Calculated properties

| crystal | method | remark | result |
|---|---|---|---|
| interstitial H in amorphous In-Ga-Zn oxide (In:Ga:Zn = 1:1:4) | DD-PBE0 | a learned potential made the glass; not checked against measurements; some of its traps are shallow in r2SCAN, and may ionise in a larger cell | standard deviation over samples of the transition level (+1/-1, between each charge's most stable site) 0.29 eV |
| H interstitial in low-density amorphous InGaZnO₄ (4.75 g/cm³) | HISS | a learned potential made the glass; not checked against measurements | standard deviation over samples of the transition level (+1/-1, between each charge's most stable site, counting only the hydride at -1) 0.11 eV; standard deviation over samples of the transition level (+1/-1, between each charge's most stable site) 0.13 eV |